Computed values

transition-state theory on optB88-vdW//r²SCAN+rVV10 (no better than guessing on published processes) run on pair of bare Ru(0001) and, as its reference, amorphous HfO2 with 6.7 OH/nm², initial uptake of (cyclopentadienyl)tris(dimethylamido)hafnium after the inhibitor benzaldehyde (100 Pa; a full layer wherever it stays), gas-phase precursor at a pressure of 10 Pa (remark: r2SCAN+rVV10 missed its lab check on sticking probabilities; first steps on ideal surfaces, not a film's selectivity; one patch of a glass that a learned potential made; this approach missed its lab check on selectivity; uptake on Ru(0001) may be too high) finished: log10 of the uptake rate ratio of Ru(0001) to HfO2 at 150 °C = -11.4, log10 of the uptake rate ratio of Ru(0001) to HfO2 at 250 °C = -11.3, log10 of the uptake rate ratio of Ru(0001) to HfO2 at 350 °C = -11.2